Calculated properties

Experiment gives unstrained Fe3Ga (Fm-3m) an ordered moment of 2.18 μB (for Fe, 298 K, site D). vdW-DF2 predicts that L12 Fe3Ga [Pm-3m] (-1% biaxial strain in the (001) plane) has a mean density of states in a window of roughly ±0.2 eV centred on EF of 0.557 states/eV per atom, a mean Fermi speed of 2.630 10⁵ m/s, a spin polarisation in the vicinity of the Fermi level of -33.22 %, a largest on-site spin moment of 2.376 μB, a strain energy Es of 0.790 meV per atom and an avg. in-plane stress (+ = tension) of -1.054 GPa.
LC-ωPBE gives K2NaLiSe2 [#115] (with the lattice vectors of K2NaLiS2) a calculated smallest direct gap of 8.799 eV.
r²SCANh predicts that RbAgTe [#187] has a calculated energy gap of 1.27 eV.
r²SCAN+D4 predicts that Fr6O2IBr [P-6m2] (remark: doubtful: it includes the strain energy of another functional's geometry) has a formation energy per atom of -1.50 eV/atom.
r²SCAN+D3(BJ) predicts that Sr2GaBiO6 [#12] (remark: doubtful: it includes the strain energy of another functional's geometry) has a formation energy per atom of -2.25 eV/atom.
HSE06 hybrid DFT gives Hf2NbGa [#123] an atomic volume of 19.4 Å^3/atom.
DFT (PBEsol) gives Ta6RuCo [#200] a Poisson's ratio (Hill) of 0.305, a longitudinal wave velocity of the polycrystalline aggregate of 4.885 km s⁻¹, a transverse sound velocity vt of the polycrystalline aggregate of 2.587 km s⁻¹ and a Debye temperature ΘD from the average sound velocity of 339.7 K.
PBEsol+DMFT predicts that ZrNb2ReS8 [#156] (ε_biax = -1.6% in the (0001) plane) has a max. long-lived d moment (PM state) of 0.266 μB, a largest instantaneous d-electron local moment of 1.695 μB and a quasiparticle mass enhancement of 1.127.